Computed values

Crystal & System & Functional & Shortest bond from adsorbate O to surface Mo [angstrom] \\
\hline
Si(nPr)(OMe)3 adsorbed on Mo(110), with half a layer of O in threefold hollows (2×1) & 0.55 intact molecules per nm² & rev-vdW-DF2 & 2.42 \\